First-principles data

alpha-alumina, Sc_Al center, neutral, defect concentration 1 × 10²⁰ cm⁻³
functional: HSE06 (partly with r²SCAN force constants) + T-matrix and Boltzmann transport
remark: the same calculation in r2SCAN missed its lab check
mode-averaged phonon-defect scattering rate at ν = 2 THz: 0.19 ns⁻¹
mode-averaged phonon-defect scattering rate at ν = 3 THz: 1.1 ns⁻¹
mode-averaged phonon-defect scattering rate at ν = 4 THz: 4.8 ns⁻¹
mode-averaged phonon-defect scattering rate at ν = 6 THz: 97 ns⁻¹
mode-averaged phonon-defect scattering rate at ν = 8 THz: 98 ns⁻¹
mode-averaged phonon-defect scattering rate at ν = 12 THz: 84 ns⁻¹

3C-silicon carbide (F-43m), substitutional vanadium on the Si site, defect charge +1, concentration 1e20 cm⁻³, carrier-phonon scattering not included
functional: HSE06 (partly with r²SCAN force constants) + T-matrix and Boltzmann transport
remark: the same calculation in r2SCAN missed its lab check on dopants that give free carriers; the defect's scattering is probably a little low; from a small supercell, whose images affect the defect strongly
mode-averaged phonon-defect scattering rate at ν = 2 THz: 0.16 ns⁻¹
mode-averaged phonon-defect scattering rate at ν = 3 THz: 0.88 ns⁻¹
mode-averaged phonon-defect scattering rate at ν = 4 THz: 3.2 ns⁻¹
mode-averaged phonon-defect scattering rate at ν = 6 THz: 36 ns⁻¹
mode-averaged phonon-defect scattering rate at ν = 8 THz: 130 ns⁻¹
mode-averaged phonon-defect scattering rate at ν = 12 THz: 59 ns⁻¹

c-boron arsenide, In_B center, neutral, defect concentration 1 × 10²⁰ cm⁻³
functional: PBEsol (partly with r²SCAN force constants) + T-matrix and Boltzmann transport
remark: the same calculation in r2SCAN missed its lab check; from a small supercell, whose images affect the defect strongly
mode-averaged phonon-defect scattering rate at ν = 1.5 THz: 1.3 ns⁻¹
mode-averaged phonon-defect scattering rate at ν = 2 THz: 10 ns⁻¹
mode-averaged phonon-defect scattering rate at ν = 3 THz: 140 ns⁻¹
mode-averaged phonon-defect scattering rate at ν = 4 THz: 71 ns⁻¹
mode-averaged phonon-defect scattering rate at ν = 6 THz: 61 ns⁻¹
mode-averaged phonon-defect scattering rate at ν = 8 THz: 44 ns⁻¹

zincblende Ge0.5Si0.5, Cu_Ge center, ordered host, 1×10²⁰ defects per cm³ in charge state -1, excluding free-carrier scattering
functional: HSE06 (partly with r²SCAN force constants) + T-matrix and Boltzmann transport
remark: the same calculation in r2SCAN missed its lab check on dopants that give free carriers; rough, as its electronic state depends on the k-points; the real, disordered material conducts heat much less well; the force constants are rough
mode-averaged phonon-defect scattering rate at ν = 0.5 THz: 0.28 ns⁻¹
mode-averaged phonon-defect scattering rate at ν = 1 THz: 7.9 ns⁻¹
mode-averaged phonon-defect scattering rate at ν = 1.5 THz: 140 ns⁻¹
mode-averaged phonon-defect scattering rate at ν = 2 THz: 220 ns⁻¹
mode-averaged phonon-defect scattering rate at ν = 3 THz: 84 ns⁻¹
mode-averaged phonon-defect scattering rate at ν = 4 THz: 71 ns⁻¹

alpha-Ga2O3 (R-3c), Sb on Ga's site, neutral, 1e20 defects/cm³
functional: HSE06 (partly with r²SCAN force constants) + T-matrix and Boltzmann transport
remark: the same calculation in r2SCAN missed its lab check
mode-averaged phonon-defect scattering rate at ν = 1.5 THz: 1.7 ns⁻¹
mode-averaged phonon-defect scattering rate at ν = 2 THz: 6.3 ns⁻¹
mode-averaged phonon-defect scattering rate at ν = 3 THz: 110 ns⁻¹
mode-averaged phonon-defect scattering rate at ν = 4 THz: 100 ns⁻¹
mode-averaged phonon-defect scattering rate at ν = 6 THz: 62 ns⁻¹
mode-averaged phonon-defect scattering rate at ν = 8 THz: 120 ns⁻¹

diamond-cubic germanium, Mo_Ge center, 1×10^20 uncharged defects per cm³, each with 2 unpaired electrons
functional: PBEsol (partly with r²SCAN force constants) + T-matrix and Boltzmann transport
remark: the same calculation in r2SCAN missed its lab check; leaves out scattering by the defect's spin or reorientation; from a small supercell, whose images affect the defect strongly; the host's gap nearly or wholly closes in this functional
mode-averaged phonon-defect scattering rate at ν = 0.5 THz: 0.096 ns⁻¹
mode-averaged phonon-defect scattering rate at ν = 1 THz: 2.0 ns⁻¹
mode-averaged phonon-defect scattering rate at ν = 1.5 THz: 45 ns⁻¹
mode-averaged phonon-defect scattering rate at ν = 2 THz: 100 ns⁻¹
mode-averaged phonon-defect scattering rate at ν = 3 THz: 67 ns⁻¹
mode-averaged phonon-defect scattering rate at ν = 4 THz: 6.5 ns⁻¹

MgO (magnesium oxide) (Fm-3m), Mn_Mg center, defect conc. 1E20/cm3, q = +2, 3 unpaired e⁻, excl. free-carrier scattering
functional: HSE06 (partly with r²SCAN force constants) + T-matrix and Boltzmann transport
remark: the same calculation in r2SCAN missed its lab check on dopants that give free carriers; the defect's scattering is probably a little low; leaves out scattering by the defect's spin or reorientation
mode-averaged phonon-defect scattering rate at ν = 2 THz: 0.22 ns⁻¹
mode-averaged phonon-defect scattering rate at ν = 3 THz: 1.2 ns⁻¹
mode-averaged phonon-defect scattering rate at ν = 4 THz: 4.8 ns⁻¹
mode-averaged phonon-defect scattering rate at ν = 6 THz: 77 ns⁻¹
mode-averaged phonon-defect scattering rate at ν = 8 THz: 98 ns⁻¹
mode-averaged phonon-defect scattering rate at ν = 12 THz: 140 ns⁻¹

zincblende gallium arsenide (F-43m), Ta_Ga center, 1×10^20 uncharged defects per cm³, each with 2 unpaired electrons
functional: HSE06 (partly with r²SCAN force constants) + T-matrix and Boltzmann transport
remark: the same calculation in r2SCAN missed its lab check; leaves out scattering by the defect's spin or reorientation; from a small supercell, whose images affect the defect strongly
mode-averaged phonon-defect scattering rate at ν = 0.5 THz: 0.053 ns⁻¹
mode-averaged phonon-defect scattering rate at ν = 1 THz: 1.2 ns⁻¹
mode-averaged phonon-defect scattering rate at ν = 1.5 THz: 17 ns⁻¹
mode-averaged phonon-defect scattering rate at ν = 2 THz: 93 ns⁻¹
mode-averaged phonon-defect scattering rate at ν = 3 THz: 37 ns⁻¹
mode-averaged phonon-defect scattering rate at ν = 4 THz: 8.3 ns⁻¹